Calculated properties

Formula	Symmetry	System	Method	Remark	Result
Ga2BAs3	P3m1	(11-20) slab, 3.9 Å film	DFT (r2SCAN)	-	surface energy 0.44 J/m²
CuYOS	R3m	(11-20) slab, 11.4 Å film	WC	-	ionization potential 3.98 eV
YZrB4	Immm	-	SevenNet-0 (machine-learned potential)	-	enthalpy of formation -0.78 eV/atom
Sn3SiGe4	P3m1	Sb_Ge (next to 1 Ge and 3 Si), 6.25% Sb	DFT-PBEsol	doubtful	net spin magnetisation per cell 0.296 μB; maximum site-projected spin moment 0.012 μB